formula	symmetry	functional	enthalpy of mixing ΔH$_{mix}$ from the Cmcm end members SrCuO$_2$ and BaCuO$_2$ [meV per atom]
BaSrCu$_2$O$_4$ (barium strontium copper oxide)	P$\bar{1}$, #2	DFT-PBEsol	12.19